DFT-r2SCAN run on Ge5Si2C (Cmm2), neutral Si vacancy, 32-atom cell finished: largest host-atom relaxation distance = 0.489 Å
WC run on Ni3ZnSi2 (P6/mmm, #191), neutral zinc monovacancy (VZn), 36-site supercell finished: near-Fermi-level density of states (DOS, window half-width ≈ 0.4 eV) = 0.457 states/eV per atom
DFT-PBEsol run on NaSnF2Cl (P2_1/m, #11) (remark: doubtful) finished: hole effective mass (harmonic mean over directions) = 1.489 m0
r2SCAN+D3(BJ) run on WTiMo2Se7S (P1, #1), dopant pair: middle finished: near-Fermi-level density of states (DOS, window half-width ≈ 0.4 eV) = 0.310 states/eV per atom